formula & symmetry & case & method & remark & result \\
\hline
monoclinic ScAl₇N₈ & Cm & Ta atom occupying a Sc lattice site, ordered phase of the alloy & HSE06 hybrid DFT & - & PL FWHM (300 K, hole capture, initial charge +1) 0.66 eV \\
polar orthorhombic hafnia & Pca2₁ & Ru interstitial & DD-RSH-CAM & a lower state may be missing; a charge may not be stable; this method missed its lab check on levels & PL FWHM (300 K, hole capture, initial charge +1) 0.86 eV \\
rhombohedral yttrium oxyfluoride & - & Mo interstitial & DD-RSH-CAM & a lower state may be missing; this method missed its lab check on levels & PL FWHM (300 K, electron capture, initial charge +3) 0.66 eV \\
ZnInGaO4 & R3m & Ba on In's site & HSE06 hybrid DFT & not checked against measurements & PL FWHM (300 K, electron capture, initial charge 0) 0.55 eV \\
1T-hafnium disulfide & P-3m1 & Sn atom occupying a Hf lattice site & HSE06 hybrid DFT & - & PL FWHM (300 K, hole capture, initial charge -1) 0.33 eV \\
hexagonal boron nitride & - & P interstitial & DD-RSH-CAM & a lower state may be missing; this method missed its lab check on levels & PL FWHM (300 K, hole capture, initial charge -1) 0.68 eV \\
YAG (YAG) & Ia-3d & Hf atom occupying an Y lattice site & HSE06 hybrid DFT & this method missed its lab check on levels & PL FWHM (300 K, hole capture, initial charge 0) 0.67 eV \\
ceria (cerium dioxide) & - & W atom occupying a Ce lattice site & HSE06 hybrid DFT & - & PL FWHM (300 K, hole capture, initial charge +1) 0.61 eV \\